formula & symmetry & case & theory & remark & result \\
\hline
orthorhombic CoFe$_5$Mn$_3$ & Imm2, no. 44 & - & MEAM (force field) & - & mean atomic volume 12 Å³ per atom \\
Hf6GaP2 & P-62m & - & HISS & - & density of states N(E) averaged over approximately E$_F$ ± 0.2 eV 0.200 states/eV per atom \\
SbTeCl & - & neutral Sb vacancy in a sheet, 36-atom cell, from the pure elements & LAK & doubtful: it includes the strain energy of another functional's geometry & energy of formation 1.2 eV \\
cubic CuCo$_4$Se$_8$ (001) & F-43m, no. 216 & 9.8 Å thick film & DFT (PBEsol) & - & γ$_{surf}$ 0.5 J/m² \\